{"formula": "Ge2InSbTe5", "sg": "P3m1, no. 156", "case": "+3% uniaxial strain along [1-100]", "xc": "rVV10", "volume [Å³ per atom]": 32}